Task: estimate the MACE-MPA-0 (machine-learned potential) result for ordered Zn0.75Cd0.25S0.5Se0.5 [R-3m].
Answer: formation energy -0.5 eV/atom

Task: estimate the DFT-PBEsol result for the strontium sodium sulfide SrNa2S2 [P-3m1].
Answer: formation energy -1.5 eV/atom

Task: estimate the BEEF-vdW result for the strontium copper zinc germanide SrCuZnGe2 [I-4m2].
Answer: formation energy -0.4 eV/atom

Task: estimate the DFT-PBEsol result for the calcium rhodium silicide CaRh3Si2 [P6/mmm].
Answer: formation energy -0.9 eV/atom

Q: What does DFT-PBEsol give for SrNiSeO6 [P312]?
A: The formation energy is -1.4 eV/atom.

Q: What does rVV10 give for C8H6Se2 [P21/c]?
A: The formation energy is 0.1 eV/atom.

Task: estimate the DFT (r2SCAN) result for AgPSe [Pnma].
Answer: formation energy -0.1 eV/atom

Q: What does DFT (r2SCAN) give for the Ni-Ag-Sn-Bi compound Ni3Ag6Sn2Bi [P3m1]?
A: The formation energy is 0.1 eV/atom.

Task: estimate the PET-OMat-S (machine-learned potential) result for the Cr-Al compound Cr8Al [I4/mmm].
Answer: formation energy 0.0 eV/atom

Q: What does DFT-PBEsol give for ordered Hg0.4Cd0.6S0.8Se0.2 [I-4m2]?
A: The formation energy is -0.4 eV/atom.

Q: What does DFT (r2SCAN) give for Ga3Al2P4Bi [R3m]?
A: The formation energy is -0.4 eV/atom.

Task: estimate the rev-vdW-DF2 result for KHCl2 [R-3m].
Answer: formation energy -1.3 eV/atom